Q: What does DD-PBE0 on HSE06 geometries give for a niobium atom occupying an aluminum lattice site in α-Al₂O₃ (#167) (charge 0, spin 1, about C3 symmetry, nucleus: Al with 6 O at 1.84 to 1.97 Å, 2.86 Å from the atom with the most spin, mean of 3 alike) (remark: the isotropic part lacks core polarization)?
A: The ²⁷Al isotropic hyperfine coupling constant is 1.38 MHz and the axial part b of the aluminum-27 hyperfine interaction (A∥ = A_iso + 2b) is 0.70 MHz.

Task: estimate the r2SCAN on HSE06 geometries result for Ca on Al's site next to Ga on Al's site in wurtzite AlN (P63mc) (charge +1, spin 1, about C1 symmetry, nucleus: Al with 4 N at 1.85 to 1.93 Å, 1.93 Å from the atom with the most spin) (remark: the isotropic part lacks core polarization).
Answer: ²⁷Al isotropic hyperfine coupling constant -11.2 MHz and axial part b of the aluminum-27 hyperfine interaction (A∥ = A_iso + 2b) 0.34 MHz